DFT results

reaction Rh(CH2CHCHCH2)Cp(g) + 5/6 chd(g) → Rh(s) + 3/2 C6H6(g) + CpH(g) + 4/3 H2(g), chd: 1,3-cyclohexadiene by r2SCAN+rVV10//rev-vdW-DF2 (remark: this method missed its lab check, putting depositions too far uphill) => electronic energy change of the reaction, ΔE -0.62 eV, ΔrG at 200 °C, pi = 1 bar for every gas -2.09 eV, ΔrG at 300 °C, pi = 1 bar for every gas -2.34 eV, ΔrG at 400 °C, pi = 1 bar for every gas -2.59 eV
reaction MoOCl3(g) + 3/2 H2(g) → Mo(s) + 1/2 O2(g) + 3 HCl(g), per Mo atom deposited by RPBE//rev-vdW-DF2 (remark: this method missed its lab check, putting depositions too far uphill) => electronic energy change of the reaction, ΔE 3.01 eV, ΔrG at 200 °C, pi = 1 bar for every gas 2.50 eV, ΔrG at 300 °C, pi = 1 bar for every gas 2.39 eV, ΔrG at 400 °C, pi = 1 bar for every gas 2.29 eV
reaction Ru(cymene)(chd)(g) + 5 HCHO(g) → Ru(s) + 8 C2H2(g) + 5 CO(g) + 8 H2(g), chd: 1,3-cyclohexadiene, cymene: p-cymene by optB88-vdW//rev-vdW-DF2 (remark: this method missed its lab check, putting depositions too far uphill) => electronic energy change of the reaction, ΔE 21.45 eV, ΔrG at 200 °C, pi = 1 bar for every gas 8.58 eV, ΔrG at 300 °C, pi = 1 bar for every gas 6.37 eV, ΔrG at 400 °C, pi = 1 bar for every gas 4.14 eV
reaction Ni(tmeda)Cl2(g) + [Al(N(CH3)2)3]2(g) → Ni(s) + 2 Al(N(CH3)2)2Cl(g) + tmeda(g) + 2 CH3NCH2(g) + H2(g), tmeda: tetramethylethylenediamine by r2SCAN+rVV10//rev-vdW-DF2 (remark: this method missed its lab check, putting depositions too far uphill) => electronic energy change of the reaction, ΔE 4.34 eV, ΔrG at 200 °C, pi = 1 bar for every gas 0.40 eV, ΔrG at 300 °C, pi = 1 bar for every gas -0.32 eV, ΔrG at 400 °C, pi = 1 bar for every gas -1.03 eV
reaction Ti(N(CH3)2)3Cp(g) + 3 AlH3(N(CH3)3)(g) → Al3Ti(s) + 3 N(CH3)3(g) + 3 CH3NCH2(g) + 3/2 C2H4(g) + 3/2 H2(g) + 2 CH4(g) by r2SCAN+rVV10//rev-vdW-DF2 (remark: this method missed its lab check, putting depositions too far uphill) => electronic energy change of the reaction, ΔE 2.06 eV, ΔrG at 200 °C, pi = 1 bar for every gas -2.75 eV, ΔrG at 300 °C, pi = 1 bar for every gas -3.74 eV, ΔrG at 400 °C, pi = 1 bar for every gas -4.72 eV
reaction NiCp(NO)(g) + Si2H6(g) → NiSi2(s) + CpH(g) + 5/2 H2(g) + NO(g) by r2SCAN+rVV10//rev-vdW-DF2 (remark: this method missed its lab check, putting depositions too far uphill) => electronic energy change of the reaction, ΔE -0.73 eV, ΔrG at 200 °C, pi = 1 bar for every gas -2.17 eV, ΔrG at 300 °C, pi = 1 bar for every gas -2.45 eV, ΔrG at 400 °C, pi = 1 bar for every gas -2.73 eV
the reaction Ir(C2H4)2Cp(g) + 5/2 HCHO(g) → Ir(s) + 9/2 C2H4(g) + 5/2 CO(g) by r2SCAN+rVV10//rev-vdW-DF2 (remark: this method missed its lab check, putting depositions too far uphill) => electronic energy change of the reaction, ΔE 0.99 eV, ΔrG at 200 °C, pi = 1 bar for every gas -1.89 eV, ΔrG at 300 °C, pi = 1 bar for every gas -2.46 eV, ΔrG at 400 °C, pi = 1 bar for every gas -3.01 eV